DFT results

Formula	System	Functional	Remark	¹¹⁵In quadrupolar coupling constant C_Q [MHz]
a-InGaZnO<sub>4</sub> (low density, 5.53 g/cc)	In atom (bonded to 5 O; 2.71 Å from the defect) at an O vacancy holding one H (charge -1; as H on metal; the missing O was bonded to 3 In and 1 Ga; nearest metals Ga at 1.9 Å, In at 2.6 Å, In at 2.7 Å, In at 3.1 Å and Ga at 3.2 Å)	LAK on r2SCAN geometries	such values missed their lab check, which had only other elements; a learned potential made the glass; metals trap two of the electrons, and in HSE06 such forms are almost never as stable as charge +1; includes a lasting rearrangement of the glass	-260